Calculated properties

Formula; Space group; Theory; Formation energy [eV per atom]
Ta2CdC; P63/mmc; DFT-PBEsol; -0.40
Y4Cu4O4SSe3; P4mm; DFT-r2SCAN; -2.21